DFT results

ordered Li4Zn0.5Cd0.5N2 in P2/m
functional: PET-OMat-S (machine-learned potential)
shear modulus (Hill average): 43.09 GPa
Young's modulus (Hill average): 105.7 GPa
highest zone-centre vibration of the computed cell: 652.3 cm⁻¹
Poisson's ratio (Hill average): 0.227
longitudinal speed of sound in a polycrystal: 6.212 km/s
transverse speed of sound in a polycrystal: 3.693 km/s

ordered In0.6Al0.4As0.2Sb0.8 in C2, (100) face, 14.9 Å thick film
functional: PBEsol
surface energy: 0.7 J/m2

InPd3La2Si4 in P-4m2, neutral antisite Pd on the La sublattice, 30-atom cell, μi = μi(pure element)
functional: HSE06
remark: doubtful: it includes the strain energy of another functional's geometry
formation energy: 3.9 eV

GaAu2La2 in P4/mbm
functional: r2SCAN
volume: 26 Å³/atom

GaIn2SbP2 in C2/m
functional: r2SCAN+D4+SOC
density of states within about 0.4 eV of the Fermi level: 0.377 states/eV per atom

Ga2PtBa in R-3m, Y atom occupying a Ba lattice site, substitution level 1/8
functional: r2SCAN+SOC
density of states within about 0.4 eV of the Fermi level: 0.618 states/eV per atom

AlCuSTe in Cc
functional: HSE06
calculated widest gap near the Fermi level: 2.504 eV
calculated gap between filled and empty levels: 2.504 eV

InCdLiSe3 in P1
functional: TPSSh
calculated band gap: 1.9 eV